| Formula | Space group | Case | Functional | Remark | Result |
|---|---|---|---|---|---|
| wurtzite CoO(0001) with 5.7 bridging OH per nm² (a model of cobalt's native oxide) | - | reaction HfCl4 → HfCl3* + Cl* at a full inhibitor layer of aniline (bound by aniline + OH* → C6H6N* + H2O; 3.6 per nm²), less one molecule per cell,, 1.40 nm² cell, gas at 10 Pa | transition-state theory on r²SCAN+rVV10 | not checked against measurements; the product can fall back, so it assumes a further step that takes 1 s; with estimated vibrations | log10(r_net / s⁻¹) per site at 150 °C, competing reactions neglected -1.9; log10(r_net / s⁻¹) per site at 250 °C, competing reactions neglected -1.3; log10(r_net / s⁻¹) per site at 350 °C, competing reactions neglected -0.9 |
| α-cristobalite SiO₂(101) surface with 4.9 single silanol groups per nm² | - | Cl atom (in ClH2Si; bonded to Si; accepting an H bond from O) of the adsorbed product of the step O-SiMe3* + SiH2Cl2 → O-SiH2Cl* + SiMe3Cl (earlier: SiMe3(NMe2) binds at O-H and loses NMe2 as HNMe2), adsorbed at a surface density of 0.61 × 10¹⁴ per cm² | HSE06 ΔSCF on r²SCAN+rVV10 geometries | not checked against measurements; the product may have lower forms | chemical shift ΔE_b of the chlorine 2p3/2 binding energy relative to chlorine bonded to silicon in SiH₂Cl₂ vapour -0.49 eV |
| aqueous cleavage of the Hf-O bond of Hf(OH)3-OTi(OH)3 (a cluster model of doped or mixed HfO2) by H3PO4 | - | explicit solvation by 3 further H2O, 1 mol dm⁻³ etchant, mechanism in which the metal first coordinates the new ligand | LC-ωPBE-D3(BJ)/SMD//B3LYP-D4 | this method missed its lab check; the metal has fewer neighbors than in many solids, so may react far more easily than its film; the metal may hold too few waters; ωB97M-V's barriers on metals are below measured ones; forms with a further bridge, which can be much lower, were left out | ΔG‡(25 °C, largest rise from reactants or any earlier minimum) 81.1 kJ/mol; log10 of the reaction rate per bond in 1/s from the Eyring equation at 25 °C with 1 M etchant -1.4 |
| amorphous In-Ga-Zn-O (In:Ga:Zn = 4:2:3) | - | O atom (bonded to 2 In, 1 Ga and 1 Zn; 3.04 Å from the defect) at interstitial H (charge -1; as H on metal; nearest metals Zn at 1.8 Å, In at 1.9 Å, Zn at 3.0 Å, Zn at 3.1 Å and In at 3.2 Å) | HSE06 on r²SCAN geometries | such values missed their lab check; a learned potential made the glass; usually not the lowest form at this charge | C_Q(¹⁷O) 2.73 MHz |
| gas-phase electron-impact dissociative ionization NCl₂ + e⁻ → Cl⁺ + NCl + 2e⁻ | - | - | CCSD(T)//ωB97X-D3(BJ) | not checked against measurements | thermodynamic threshold energy at 0 K 14.78 eV |
| vitreous HfAl₂O₅ | - | reaction Hf-O + H2O → Hf-OH + H-O of one molecule with one Hf-O bond, at one 3.89 Å bond picked for a low transition state and for a low product, with the attacked Hf bonded to 6 O, and the leaving O to 1 Al and 2 Hf at angles of 64°, 67° and 134° to the bond | PBE0-D3(BJ) on r²SCAN+rVV10 geometries | a learned potential made the glass; the molecule falls apart with next to no barrier; the attacked bond doesn't fully break | calculated cell bandgap at the Γ point after the reaction 6.52 eV |
| gaseous TaHF2 | - | name: difluorohydridotantalum | ωB97M-V//ωB97X-D3(BJ) | not checked against measurements | vertical detachment energy of the anion 0.90 eV |
| Sb_6 on fully CH₃-terminated Si(111) (one CH₃ on each top Si atom) | - | lowest-energy isomer identified, without surface reaction | r²SCAN+rVV10 | this method missed its lab check | energy per atom to break the cluster up completely into isolated adatoms on the surface 2.17 eV; dissociation energy for loss of one atom as an isolated adatom 2.68 eV; energy released per atom on forming the adsorbed cluster from free gas-phase atoms (positive if exothermic) 2.32 eV; energy to split into supported clusters of 4 and 2 atoms 1.36 eV; energy to split into supported clusters of 3 and 3 atoms 2.75 eV |
| the reaction C2H5* → CH3CH* + H* on Si-terminated tetragonal MoSi2(112) | - | - | optB88-vdW//rev-vdW-DF2 | not checked against measurements | ΔE_r (each adsorbed species calculated separately) 0.43 eV |
| gas-phase dissociation RuCpMe(CO)⁻ → RuCp(CO) + CH3⁻ | - | - | ωB97M-V//ωB97X-D3(BJ) | not checked against measurements | dissociation energy D_0 3.75 eV |
| HCOO on Rh(111) | - | - | optB88-vdW//rev-vdW-DF2 | the same calculation in rev-vdW-DF2 missed its lab check | ΔE_f (vs. H₂O(g), CH₄(g), H₂(g)) 0.98 eV |
| clean (110) surface of molybdenum | - | reaction acetone → C3H5O* + H* (by C-H scission), in-plane cell area 1.12 nm² | rev-vdW-DF2//r²SCAN+rVV10 | r2SCAN+rVV10 missed its lab check on barriers; the adsorbed molecule has a nearly broken bond | activation energy from the adsorbed state 0.42 eV |
| amorphous Ta₂O₅ with 4.7×10¹⁴ OH/cm² | - | reaction O-H* + Hf(OtBu)4 → O-Hf(OtBu)3* + tBuOH (Hf(OtBu)4 = tetrakis(tert-butoxo)hafnium), in-plane cell area 1.27 nm² | optB88-vdW//r²SCAN+rVV10 | not checked against measurements; one patch of a glass that a learned potential made; the slab has a lower form | ΔE_r for forming the adsorbed products from the non-interacting reactants -2.56 eV; energy of the separated products relative to the separated reactants -1.53 eV; product desorption energy 1.03 eV |
| amorphous Ga₂O₃ containing an H_i defect | - | charge state -1, H forms a hydroxyl on an O with two Ga neighbours (1.89, 1.95 Å), nearest other O 2.04 Å from H | DFT-r2SCAN | a learned potential made the glass; this method's wavenumbers just missed their lab check | ν_O-H (harmonic) 3561 1/cm; bond length d(O-H) 0.974 Å; Bader net charge on hydrogen 0.62 e |
| the gas-phase dissociative ionization e⁻ + InH → In⁺ + H + 2 e⁻ | - | - | ωB97M-V//ωB97X-D3(BJ) | not checked against measurements | thermodynamic threshold energy at 0 K 8.24 eV |
| gaseous ReOF2⁺ | - | triplet, cation of: difluorooxorhenium | PBE0-D3(BJ)//ωB97X-D3(BJ) | the singlet is spin-contaminated, so the true gap may differ much; a ground state's spin is unsure | electronic energy of the singlet state with respect to the triplet state 0.17 eV |
| TiSi2 | Cmcm | off-center O on Si's site, the 4c Si site whose nearest neighbor is Si at 2.38 Å | PBEsol + defect scattering theory | not checked against measurements | Δρ_0,avg/c in the dilute limit 38.0 μΩ cm per at.% |
| a-Al₂O₃ between ruthenium (0001) contacts | - | O atom (bonded to 3 Al at 1.76 to 1.89 Å; 3.7 Å into the amorphous Al2O3 from the electrode's outer plane) in a stack | PBEsol ΔSCF on r²SCAN geometries | atoms' shifts narrowly missed their lab check; one small model of the interface; the stack has a lower, rebuilt form; the shift's zero is unsure by a few tenths of an eV | ΔBE(O 1s) vs. the mean in amorphous Al₂O₃ at 3–5.5 Å from the metal 0.34 eV; initial-state shift of the oxygen 1s binding energy from its average in the amorphous Al₂O₃ at distances of 3 to 5.5 Å from the metal 0.36 eV; final-state part of the O 1s CLS (vs. a-Al₂O₃ mean, 3–5.5 Å from the metal) -0.02 eV |
| the aqueous equilibrium [AuCl(H2O)] + Cl⁻ ⇌ [AuCl2]⁻ + H2O | - | - | LC-ωPBE-D3(BJ)/SMD//B3LYP-D4 with no outer waters | the same calculation in ωB97M-V/SMD missed its lab check; the method's mean absolute error on like measurements is 8.8 log units | common logarithm of the equilibrium binding constant at 25 °C 14.7 |
| α-aluminum(III) oxide | R3̄c | Oᵢ center, spin state with total moment 0 μB for defect charge 0 and 1 μB for defect charge -1 | DFT-r2SCAN | one charge is never the lowest (negative U) | ΔQ (0/-1) 2.69 amu^½ Å; largest atom displacement on changing charge state, 0/-1 0.30 Å |
| the third transition state in the aqueous cleavage of the In-P bond of In(OH)2(H2O)-PH2 (a cluster model of InP) by HCl | - | 3 further explicit waters, etchant at 1 mol/L, its parts already together, a path on which the metal first binds the new group; at this point: In-P breaks | ωB97M-V/SMD//B3LYP-D4 | - | WBI of the In–P bond to the leaving group 0.10; q_IAO(central In) 1.43 e; leaving-phosphorus IAO charge 0.07 e |
| non-crystalline Ga-Zn oxide of metal composition Ga:Zn = 1:5 | - | Zn atom (with a share of the trapped electrons; neighbours O at 2.02, 2.03 and 2.10 Å; nearest metal Ga at 2.52 Å; 1.68 Å from the defect) at an O vacancy (charge 0; the missing O was bonded to 1 Ga and 2 Zn; nearest metals Ga at 1.6 Å, Zn at 1.7 Å, Zn at 2.4 Å, Zn at 2.8 Å and Zn at 2.8 Å) | DFT-r2SCAN | a learned potential made the glass | number of s electrons gained within the atom's sphere on introducing the defect 0.05 |
| clean (0001) surface of ruthenium | - | reaction Ru(dmbd)(CO)3 → C9H9O3Ru* + H* (by C-H scission; Ru(dmbd)(CO)3 = tricarbonyl(2,3-dimethylbutadiene)ruthenium) at a full inhibitor layer of butanethiol (bound by BuSH → C4H9S* + ½ H2; 5.7 per nm²), in-plane cell area 1.57 nm² | optB88-vdW//r²SCAN+rVV10 | not checked against measurements; a structure isn't fully relaxed; from a constrained structure, not a true saddle | TS energy relative to separated reactants 6.32 eV; activation energy from the adsorbed state 6.95 eV; inhibitor-induced shift in transition-state energy (inhibited minus uninhibited surface, each at its best site) 9.19 eV |
| first transition state in the aqueous oxidation of the Si-C bond of Si(OH)3-CH3 (a cluster model of a low-k organosilicate) by HO2⁻ | - | 3 further explicit waters, etchant at 1 mol/L, multistep oxidation; at this point: Si-O forms | B3LYP-D4/C-PCM | - | interatomic distance r(Si-C) for the bond to the departing group 1.864 Å; modulus of the imaginary frequency ω_i 126 1/cm; Si-O distance (forming bond) 2.316 Å; bond angle between the attacking and departing groups 79 deg |
| Pca2_1 Hf₀.₅Zr₀.₅O₂ (111) slab in vacuum (3 cation layers) | - | polar axis [001], Hf planes alternating with Zr planes, adsorbed F⁻ (positive face) and F on O sites (negative face), each at a coverage of 1 per 45 Å² | one-shot HSE06 on r²SCAN+rVV10 orbitals and geometries | this method missed its lab check; the k-mesh can miss a band edge | ionization energy from the bulk VBM at the positive polar surface 8.43 eV; ionisation energy from the bulk band edge (polarisation's negative face) 8.05 eV |
| B3-type AlN with cation-site occupancies of 4.17% Mg and 4.17% Hf | - | zero external stress, random alloy modelled by one Al₄₄Mg₂Hf₂N₄₈ SQS | HSE06 on r²SCAN+rVV10 geometries | not checked against measurements | energy above the wurtzite phase 70.6 meV per formula unit |
| amorphous InGaZnO4 | - | Ga atom (bonded to 4 O; to 5 O without the defect; 2.30 Å from the defect) at an O vacancy (charge 0; the missing O was bonded to 2 Ga and 1 Zn; nearest metals Ga at 2.3 Å, Zn at 2.7 Å, Ga at 3.1 Å, Ga at 3.2 Å and Zn at 3.5 Å) | DFT-r2SCAN | such values missed their lab check; a learned potential made the glass; includes a lasting rearrangement of the glass | ⁷¹Ga quadrupolar coupling constant C_Q 52.9 MHz; asymmetry parameter of the nuclear quadrupole interaction 0.42 |
| amorphous Si3N4 with 4.3 NH2 and 4.3 NH per nm² | - | reaction C3H8Cl2NSi* + H* → C3H9Cl2NSi at a full inhibitor layer of trichloro(propyl)silane (bound by Si(nPr)Cl3 + H* → SiC3H7Cl2* + HCl; 2.6 per nm²), 1.16 nm² cell | transition-state theory on HSE06-D3(BJ)//r²SCAN+rVV10 | r2SCAN+rVV10 missed its lab check on layers' densities and losses; its edge-sharing tetrahedra may be unusually reactive; one patch of a glass that a learned potential made; other bonds change too; the slab has a lower form | base-10 logarithm of the reverse rate coefficient in s⁻¹ at 250 °C 8.1; Arrhenius-form activation energy for release of the gaseous product from the surface at 250 °C 0.95 eV; log10 of the desorption rate constant of the gaseous product in s⁻¹ at 250 °C 9.1 |
| gaseous ZrCpF | - | name: (cyclopentadienyl)fluorozirconium | binary-encounter-Bethe (BEB) theory on Hartree-Fock orbitals with an ωB97M-V threshold | not checked against measurements; Hartree-Fock's electronic state may differ from DFT's | maximum total electron-impact ionization cross section 16.2 Å²; position of the maximum in the electron ionisation cross-section 74 eV |
| single H atom inserted into amorphous Ta₄N₅ | - | averaged over cells, tunneling neglected | RPBE + harmonic transition-state theory on rescaled r²SCAN geometries and vibrations | not checked against measurements; for H in metallic glasses such barriers are mostly above the measured ones; a learned potential made the glass; may be off by several orders of magnitude | decimal logarithm of diffusivity D in m²·s⁻¹ at T = 25 °C -34.1; decimal logarithm of diffusivity D in m²·s⁻¹ at T = 100 °C -28.6; decimal logarithm of diffusivity D in m²·s⁻¹ at T = 400 °C -18.6 |
| hydroxylated bixbyite Y2O3(111), with 3.1 bridging OH per nm², after replacing 1.0 OH per nm² by Cl | - | 1.94 nm² cell | HSE06//r²SCAN+rVV10 | - | change in the vacuum level from the unmodified surface, with potentials aligned deep in the slab 0.70 eV |
| amorphous In-Ga-Zn-O (In:Ga:Zn = 1:2:1) | - | In atom (bonded to 5 O at 2.04 to 2.28 Å), defect-free quenched configuration #3 | r²SCAN with semicore states | such values missed their lab check, which had only other elements; a learned potential made the glass | ¹¹⁵In quadrupolar coupling constant C_Q 278 MHz |